DFT results

MgK$_{2}$H$_{3}$F (010) surface in Immm, orthorhombic, d$_{slab}$ = 10.1 Å by HISS (remark: doubtful: it includes the strain energy of another functional's geometry) → surface energy 0.4 J/m²